Computed values

Compound; System; Functional; Mean length of the S-Cu bonds to the surface [Å]; Mean Bader charge of a molecule's largest adsorbed fragment [e]; Change in the cell's dipole moment from the uninhibited surface (positive if its positive end points outward) [e Å]
bare Cu(111); full inhibitor layer of diethyl disulfide (bound by Et2S2 → 2 C2H5S*), 1.48 nm² cell, 2.7 molecules per nm²; r2SCAN+rVV10; 2.31; -0.40; 1.32